compound, space group, system, functional, remark, result
orthorhombic Hf0.5Zr0.5O2 between W(001) electrodes, -, "La on Hf's site (2.4 Å into the orthorhombic Hf0.5Zr0.5O2 from the electrode's outer plane that the polarization points towards; nearest its centre are La at 0.0 Å, O at 2.4 Å and O at 2.4 Å) in a stack", PBEsol on r2SCAN geometries, atoms' shifts narrowly missed their lab check; one small model of the interface, "initial-state O 1s binding-energy shift caused by the defect (one atom 2.4 Å from the defect's centre, the lower in value of 2 sorts there) -0.25 eV; initial-state O 1s binding-energy shift caused by the defect (one atom 2.4 Å from the defect's centre, the higher in value of 2 sorts there) 0.01 eV; initial-state O 1s binding-energy shift caused by the defect (mean over 2 atoms 2.5 Å from the defect's centre) -0.20 eV; initial-state O 1s binding-energy shift caused by the defect (one atom 2.6 Å from the defect's centre) -0.26 eV; initial-state O 1s binding-energy shift caused by the defect (one atom 2.7 Å from the defect's centre) -0.15 eV; initial-state W 4f binding-energy shift caused by the defect (one atom 3.2 Å from the defect's centre) -0.03 eV"
"Hf0.5Zr0.5O2 in the tetragonal P42/nmc structure with Tm replacing 12.5% of the cations, charge-balanced by vacancies on 3.12% of the O sites", -, "zero pressure, one Hf14Zr14Tm4O62 SQS", r2SCAN+rVV10, "not checked against measurements; the tetragonal cell is distorted, and is tetragonal only on average", Hill bulk modulus 203 GPa; Hill shear modulus 79 GPa
cubic BN (boron nitride), F-43m, "complex formed by H at an interstitial site and a S atom occupying a N lattice site, charge +1, spin 1/2, about Cs symmetry, nucleus: B with 3 N at 1.52 to 1.54 Å and 1 S at 1.78 Å, 2.57 Å from the atom with the most spin", DD-PBE0 on HSE06 geometries, this charge is never the stable one, isotropic ¹¹B hyperfine coupling a 17.8 MHz; axial ¹¹B hyperfine coupling b (A∥ = a + 2b) 2.02 MHz; quadrupole coupling eQVzz/h of ¹¹B 0.95 MHz; net spin on the atom (in its Voronoi cell) 0.031 electrons
monoclinic hafnium oxide, P2_1/c, "complex formed by a Mg atom occupying a Hf lattice site and a C atom occupying an O lattice site, charge -1, spin 1/2, on the O site with 3 Hf at a mean 2.08 Å, about C1 symmetry, nucleus: C with 1 O at 1.39 Å, 2 Hf at 2.21 to 2.47 Å and 1 Mg at 2.34 Å, part of the defect and with the most spin", HSE06, this charge is never the stable one, isotropic ¹³C hyperfine coupling a 63.4 MHz; axial ¹³C hyperfine coupling b (A∥ = a + 2b) 59.3 MHz; net spin on the atom (in its Voronoi cell) 0.648 electrons; net s spin on the atom (in its PAW sphere) 0.020 electrons; net p spin on the atom (in its PAW sphere) 0.328 electrons
CH3CH2CH2CH3* → CH3CH2CH2CH2* + H* on the Si/Ti-terminated C54-TiSi2(131) surface (lattice parameters a < b < c), -, -, harmonic transition-state theory on rev-vdW-DF2, "this method missed its lab check on barriers; the barrier may be too low, as DFT didn't follow the whole path", "log10 of the forward rate constant in s⁻¹ (200 °C) 5.7; log10 of the forward rate constant in s⁻¹ (300 °C) 6.9; log10 of the forward rate constant in s⁻¹ (400 °C) 7.7; log10 of the backward rate constant in s⁻¹ (300 °C, per site at unit coverages) 8.4; log10 of the reaction probability per collision from the gas (300 °C) -3.5"
short-circuited W(110)/Pca2_1-Hf0.5Zr0.5O2(001)/W(110) heterostructure, -, "film of 8 cation layers, cation-ordered alloy, lattice-matched bcc W, sharp interfaces and a single domain, cubic fluorite as the P = 0 reference, upward polarization, one extra H atom between bottom-counted cation planes 3 and 4, areal density (1/79) Å⁻², no net charge in the cell, plane numbering starting at the interface P points away from", r2SCAN+rVV10, not checked against measurements, defect-induced band shift relative to the Fermi level in cation plane 7 -0.12 eV; defect-induced band shift relative to the Fermi level in cation plane 8 0.00 eV
amorphous In-Ga mixed oxide with a molar In-to-Ga ratio of 2:1, -, "O atom (bonded to 1 In and 2 Ga; to 3 In and 1 Ga without the defect; 2.45 Å from the defect) at an O vacancy with one H 2.6 Å away (charge -1; as H on metal; the missing O was bonded to 3 In and 1 Ga; the metals nearest to the vacant site are In at 1.7 Å, Ga at 2.2 Å, In at 2.2 Å, Ga at 2.5 Å and Ga at 3.5 Å)", r2SCAN, "such values missed their lab check; a learned potential made the glass; metals trap two of the electrons, and in HSE06 such forms are almost never as stable as charge +1", quadrupole coupling C_Q of ¹⁷O -5.81 MHz; field-gradient asymmetry η 0.77
amorphous In-Zn mixed oxide with a molar In-to-Zn ratio of 1:2, -, "In atom (with a share of the trapped electrons; neighbours O at 2.16, 2.21, 2.24 and 2.25 Å; nearest metal Zn at 2.88 Å; 3.12 Å from the defect) at interstitial H (charge -1; as a hydroxyl; nearest metals Zn at 2.4 Å, Zn at 2.4 Å, In at 2.6 Å, In at 2.7 Å and Zn at 2.7 Å)", r2SCAN ΔSCF, "not checked against measurements; a learned potential made the glass; it may ionize in a larger cell; metals trap two of the electrons, and in HSE06 such forms are almost never as stable as charge +1; includes a lasting rearrangement of the glass; without the cell's charged background, about 0.2 eV higher per unit of positive charge", core-level In 3d binding-energy shift (relative to its element's mean in the defect-free film) -0.79 eV
adsorbate-free β-Ga2O3(010), -, "surface O atom (bonded to 2 Ga, and to Al of the adsorbate; 0.4 Å above the adsorbate-free surface's top heavy atom) beside reacted AlMe2Cl (split into CH3AlCl (on Ga and O) and CH3 (on Ga)), at a coverage of 0.73/nm²", PBEsol ΔSCF on r2SCAN+rVV10 geometries, "its lab check passed, but had no case like this; the surface is metastable, as it has a lower form; other products may be lower", "core-level O 1s binding energy (from the vacuum level of the adsorbate-free surface, calibrated to one measured line) 537.80 eV; core-level O 1s binding-energy shift (relative to the substrate's own line) 1.38 eV"
Ti, P63/mmc, "N migration by the interstitial mechanism, in the fastest direction, within the (001) plane, under 1 bar of N2, as if the solution stayed dilute and no compound formed", PBEsol + harmonic transition-state theory on rescaled r2SCAN geometries and vibrations, "the same calculation in r2SCAN missed its lab check on diffusivities; beyond the dilute limit, so only a formal value", log10 of the permeability in atoms/(m s) (100 °C) 42.7; log10 of the permeability in atoms/(m s) (400 °C) 32.0; log10 of the permeability in atoms/(m s) (800 °C) 27.1
α-cristobalite SiO2(101) surface with 4.9 single silanol groups per nm², -, "band of the O-H stretch of weakly hydrogen-bonded OH bonded to Si (the highest in wavenumber of 3 such; one mode per cell) at the reacting site after the step O-H* + HfI4 → O-HfI3* + HI, A_cell = 1.6 nm²", r2SCAN+rVV10, not checked against measurements; the product may have lower forms, "infrared intensity (per cell, field normal to the surface) 2.6 km/mol"
gas-phase ion-pair formation e⁻ + MnCp(CO)2(CNMe) → MnCp(CO)(CNMe)⁻ + CO⁺ + e⁻, -, CNMe: methyl isocyanide, r2SCAN-D4//ωB97X-D3(BJ), not checked against measurements; the double hybrid and the other functionals disagree, thermochemical threshold energy at 0 K 14.88 eV
"thermal atomic layer deposition of Ni2Al3 on the aluminum-terminated (10-11) surface of Ni2Al3 from Ni(N,N'-diisopropylacetamidinate)2 followed by Al(CH3)3", -, "doses: 10 Pa for 2 s then 100 Pa for 10 s, with 5 s purges, iPr-amd: N,N'-diisopropylacetamidinate", a mean-field microkinetic model on optB88-vdW//rev-vdW-DF2 (worse than guessing on published processes), "this model missed its lab check; the precursor already loosens a ligand as it lands; the model has no sink for the precursor's carbon, so any that stays limits growth; saturation is unsure, as dense layers rebuild the surface; no growth of Ni2Al3, with solid AlN favoured; that may be false, as this functional puts deposition too far uphill", net Al growth per cycle (100 °C) 0.00 atoms/nm²; net Ni growth per cycle (100 °C) 0.00 atoms/nm²
"wet-etch step in which HF2⁻, with NH4⁺ present, breaks the Si-Si bond of SiF2-Si on an edge of a ten-atom silicon cluster terminated by H (cluster model of the (100) Si face), in aqueous solution", -, "1 M pre-complexed etchant, +3 explicit H2O, associative route, alternative to the lowest route found", r2SCAN-D4/SMD//B3LYP-D4, "this method missed its lab check; rough, as a constrained structure stands in for a saddle", Gibbs energy barrier at 25 °C (largest rise from the reactants or any minimum reached first) 40.5 kJ/mol
clean GaP(110), -, "reaction SbH3(g) → SbH2* + H* (dissociative adsorption; SbH2 goes to the Ga atom and H to the P atom) at two bonded surface atoms (bare Ga and bare P), 1.25 nm² cell", transition-state theory on rev-vdW-DF2//r2SCAN+rVV10, r2SCAN+rVV10 missed its lab check on barriers, "log10 of the rate of crossing the barrier in s⁻¹ (from the gas at 1 Torr, per free site, 400 °C) -0.1; log10 of the rate of crossing the barrier in s⁻¹ (from the gas at 1 Torr, per free site, 550 °C) 0.5; log10 of the rate of crossing the barrier in s⁻¹ (from the gas at 1 Torr, per free site, 700 °C) 0.9; log10 of the rate constant of crossing the barrier in s⁻¹ (from the adsorbed state, 400 °C) 6.1; log10 of the rate constant of crossing the barrier in s⁻¹ (from the adsorbed state, 550 °C) 7.4; log10 of the rate constant of crossing the barrier in s⁻¹ (from the adsorbed state, 700 °C) 8.3"
"bare TiN film surface, (100) orientation", -, "reaction WF6 → WF5* + F* (dissociative adsorption), lateral cell area of 1.16 nm²", transition-state theory on rev-vdW-DF2//r2SCAN+rVV10, r2SCAN+rVV10 missed its lab check on barriers; its electronic state is in doubt; the path was followed in a higher electronic state, "log10 of the rate constant of crossing the barrier in s⁻¹ (from the adsorbed state, 100 °C) 5.3; log10 of the rate constant of crossing the barrier in s⁻¹ (from the adsorbed state, 200 °C) 6.9; log10 of the rate constant of crossing the barrier in s⁻¹ (from the adsorbed state, 300 °C) 8.0; log10 of the rate constant of crossing the barrier in s⁻¹ (from the adsorbed state, 400 °C) 8.7"
elementary step N2O* ⟶ N2* + O* on a Ru(0001) surface precovered with 4-isopropyltoluene at 0.6 nm⁻², -, "1.59 nm² cell, cymene: p-cymene", harmonic transition-state theory on rev-vdW-DF2, this method missed its lab check on clean surfaces' barriers; any barrier to entering the layer is left out, "log10 of the reaction probability per collision from the gas (300 °C, if the layer doesn't block it) 0.0"
low-density amorphous InGaZnO4 (5.53 g/cm³), -, "O atom (bonded to 2 In and 1 Zn; 2.96 Å from the defect) at an O vacancy with one H 2.5 Å away (charge -1; as H on metal; the missing O was bonded to 4 In; the metals nearest to the vacant site are In at 1.9 Å, In at 2.0 Å, In at 2.5 Å, In at 2.7 Å and Ga at 3.6 Å)", LAK on r2SCAN geometries, "such values missed their lab check; a learned potential made the glass; metals trap two of the electrons, and in HSE06 such forms are almost never as stable as charge +1; includes a lasting rearrangement of the glass", quadrupole coupling C_Q of ¹⁷O 4.61 MHz
short-circuited Ru(0001)/Pca2_1-Hf0.5Zr0.5O2(111)/Ru(0001) heterostructure, -, "6 cation planes, ordered alloy, hcp Ru strained to fit the film, single-domain abrupt model, P vs cubic fluorite, top-interface electrode layer of Al instead of Ru, P↓ away from the top", r2SCAN+rVV10, the same calculation in HSE06 missed its lab check, electron barrier (interface that the polarization points away from) 1.19 eV; electron barrier (interface that the polarization points toward) 2.03 eV; hole barrier (interface that the polarization points away from) 3.40 eV; hole barrier (interface that the polarization points toward) 2.56 eV
bond scission of adsorbed SiH3SiHSiH3 that gives SiH3SiH* and SiH3* on the Si-terminated (110) surface of Mo5Si3, -, -, r2SCAN+rVV10//rev-vdW-DF2, the same calculation in rev-vdW-DF2 missed its lab check, activation barrier from the adsorbed reactant 0.38 eV
ZrB2, P6/mmm, "dissolved Re, rich limits set by the pure elements or spontaneous vacancies, ignoring other compounds", r2SCAN, this method missed its lab check; may not be converged with the cell's size; this route is in doubt, "equilibrium activation energy of diffusion by Zr vacancies, from its most stable site (Zr-rich) 10.10 eV; equilibrium activation energy of diffusion by Zr vacancies, from its most stable site (B-rich) 6.90 eV"
hexagonal GaN (P63mc) in which In substitutes for 1.39% of the Ga (dopant concentration 6.1×10²⁰ cm⁻³), -, "periodically repeated neutral impurity with 3m point symmetry, at the pure host's r2SCAN lattice constants", r2SCAN, not checked against measurements, mean nearest-neighbor distance of In 2.103 Å; shortest nearest-neighbor distance of In 2.101 Å; longest nearest-neighbor distance of In 2.111 Å; displacement of In from the lattice site 0.00 Å; mean nearest-neighbor distance of the replaced atom in the undoped host 1.948 Å
reaction Sc(MeCp)3* → Sc(MeCp)2* + (MeCp)* on Al/Sc-terminated Al3Sc(111) precovered with 10.3 Sc per nm², -, lateral cell area: 2.03 nm², RPBE//rev-vdW-DF2, "a lower path, on which other bonds change too, may exist; no saddle, as the path falls straight to the products; a reactant or product has no intact minimum", energy of the proposed path's top relative to the gas-phase reactant -1.21 eV
added chlorine atom in amorphous Ta4N, -, "one supercell, lowest-energy site, Ta at 2.47, 2.54, 2.64, 2.64 and 2.70 Å, without ZPE", RPBE on rescaled r2SCAN geometries, "not checked against measurements; a most stable site has a host atom moved to another place, and a lower one may have been missed; a learned potential made the glass", "solution energy at the most stable site (per atom, from Cl2 gas) 0.33 eV"